Simulation summary

| formula | symmetry | method | remark | net magnetization [μB/atom] |
|---|---|---|---|---|
| CaBr2F8 | No. 124 | r2SCAN+rVV10 | - | 0.00 |
| Sc2FePt | No. 225 | r²SCAN | - | 0.00 |
| MgFeAs | P4/nmm | GGA-PBEsol | - | 0.00 |
| Cr5C2Se | No. 65 | r²SCAN | the magnetic order is undecided | 0.35 |